First-principles data

Calculations on CsCeTeS [P-6m2] with r2SCAN+rVV10 yield an average Bader volume per Cs atom of 39.1 Å³, an average Bader volume per Ce atom of 22.2 Å³, an average Bader volume per Te atom of 47.6 Å³ and an average Bader volume per S atom of 35.8 Å³.
Calculations on tetragonal ZrWO4 [I4_1/amd, tetragonal] with r2SCAN+U yield an average Bader volume per Zr atom of 9.6 Å³, an average Bader volume per W atom of 11.0 Å³ and an average Bader volume per O atom of 10.7 Å³.
With r2SCAN+rVV10, we obtain for triclinic CsSnSe3 [P-1, triclinic] an average Bader volume per Cs atom of 39.3 Å³, an average Bader volume per Sn atom of 19.1 Å³ and an average Bader volume per Se atom of 36.8 Å³.
Calculations on monoclinic Sm2CoGe2 [C2/m, monoclinic] with r²SCAN yield an average Bader volume per Sm atom of 20.2 Å³, an average Bader volume per Co atom of 15.9 Å³ and an average Bader volume per Ge atom of 24.2 Å³.
Calculations on C38H30Cl2O2P2Ru [P-1] with r2SCAN+rVV10 yield an average Bader volume per Ru atom of 13.9 Å³, an average Bader volume per H atom of 6.5 Å³, an average Bader volume per C atom of 11.5 Å³, an average Bader volume per P atom of 10.2 Å³, an average Bader volume per O atom of 19.3 Å³ and an average Bader volume per Cl atom of 31.5 Å³.
With r²SCAN, we obtain for Nb4SnC2Sb [P-6m2] an average Bader volume per Nb atom of 13.7 Å³, an average Bader volume per Sn atom of 24.7 Å³, an average Bader volume per C atom of 11.9 Å³ and an average Bader volume per Sb atom of 24.3 Å³.
Calculations on cubic TiPdAgAl [F-43m, cubic] with r²SCAN yield an average Bader volume per Ti atom of 10.3 Å³, an average Bader volume per Pd atom of 22.4 Å³, an average Bader volume per Ag atom of 20.1 Å³ and an average Bader volume per Al atom of 9.8 Å³.
Calculations on MnNi9In2 [P4/mmm] with r²SCAN yield an average Bader volume per Mn atom of 10.2 Å³, an average Bader volume per Ni atom of 12.0 Å³ and an average Bader volume per In atom of 14.0 Å³.
Calculations on monoclinic Co7Sn8 [P2/m, monoclinic] with r²SCAN yield an average Bader volume per Co atom of 13.4 Å³ and an average Bader volume per Sn atom of 20.4 Å³.
With r²SCAN, we obtain for cubic perovskite CsMgF3 an average Bader volume per Cs atom of 26.8 Å³, an average Bader volume per Mg atom of 5.0 Å³ and an average Bader volume per F atom of 14.0 Å³.
With r²SCAN, we obtain for Ag2Pd3Se6 [C2/m] an average Bader volume per Ag atom of 19.4 Å³, an average Bader volume per Pd atom of 15.9 Å³ and an average Bader volume per Se atom of 24.3 Å³.
Calculations on orthorhombic TaGe [Immm, orthorhombic] with r²SCAN yield an average Bader volume per Ta atom of 16.4 Å³ and an average Bader volume per Ge atom of 18.3 Å³.
With r2SCAN+rVV10, we obtain for monoclinic CsPbBeCl5 [C2/c, monoclinic] an average Bader volume per Cs atom of 38.8 Å³, an average Bader volume per Pb atom of 24.8 Å³, an average Bader volume per Be atom of 1.9 Å³ and an average Bader volume per Cl atom of 34.4 Å³.
Calculations on Mg3Fe3(PO4)4 [P1] with r2SCAN+U yield an average Bader volume per Mg atom of 4.9 Å³, an average Bader volume per Fe atom of 11.5 Å³, an average Bader volume per P atom of 2.8 Å³ and an average Bader volume per O atom of 16.1 Å³.
With r²SCAN, we obtain for NaYb(CO3)F2 [Pnma] an average Bader volume per Na atom of 8.2 Å³, an average Bader volume per Yb atom of 11.7 Å³, an average Bader volume per C atom of 3.3 Å³, an average Bader volume per O atom of 15.4 Å³ and an average Bader volume per F atom of 14.1 Å³.
Calculations on tetragonal NiIrPt [P4mm, tetragonal] with r²SCAN yield an average Bader volume per Ni atom of 9.8 Å³, an average Bader volume per Ir atom of 14.5 Å³ and an average Bader volume per Pt atom of 16.1 Å³.
Calculations on triclinic C11H13NO3S [P-1, triclinic] with r2SCAN+rVV10 yield an average Bader volume per C atom of 9.1 Å³, an average Bader volume per H atom of 6.2 Å³, an average Bader volume per O atom of 14.7 Å³, an average Bader volume per N atom of 13.6 Å³ and an average Bader volume per S atom of 31.7 Å³.
With r²SCAN, we obtain for hexagonal Al5O8 [P6_3mc, hexagonal] an average Bader volume per Al atom of 3.2 Å³ and an average Bader volume per O atom of 12.8 Å³.
With r2SCAN+rVV10, we obtain for rhombohedral SmH2Br [R-3m, rhombohedral] an average Bader volume per Sm atom of 16.7 Å³, an average Bader volume per H atom of 8.0 Å³ and an average Bader volume per Br atom of 33.5 Å³.
Calculations on tetragonal CrMn3Pd12 [P4/mmm, tetragonal] with r²SCAN yield an average Bader volume per Cr atom of 10.7 Å³, an average Bader volume per Mn atom of 10.8 Å³ and an average Bader volume per Pd atom of 16.2 Å³.
With r²SCAN, we obtain for tetragonal La8CoRh5 [I-4, tetragonal] an average Bader volume per La atom of 23.6 Å³, an average Bader volume per Co atom of 25.1 Å³ and an average Bader volume per Rh atom of 29.0 Å³.
Calculations on monoclinic Na2MgHf2S6 [C2/m, monoclinic] with r²SCAN yield an average Bader volume per Na atom of 9.3 Å³, an average Bader volume per Mg atom of 5.7 Å³, an average Bader volume per Hf atom of 12.1 Å³ and an average Bader volume per S atom of 31.4 Å³.
With r²SCAN, we obtain for trigonal Li2ZrN2 [P-3m1, trigonal] an average Bader volume per Li atom of 3.0 Å³, an average Bader volume per Zr atom of 10.8 Å³ and an average Bader volume per N atom of 16.9 Å³.
Calculations on Sr5ZrTi4O15 [Cmmm] with r²SCAN yield an average Bader volume per Sr atom of 15.9 Å³, an average Bader volume per Zr atom of 9.3 Å³, an average Bader volume per Ti atom of 6.7 Å³ and an average Bader volume per O atom of 12.9 Å³.